scheelite-type MoCaO₄ in I4₁/a, No. 88 was studied in r2SCAN, where its net magnetic moment μ equals 0.00 μB/atom.
Within r2SCAN+U+rVV10, Cu16Al16Si4O41 in Cm (remark: the magnetic order is undecided) is found to have a net magnetic moment μ of 0.03 μB/atom.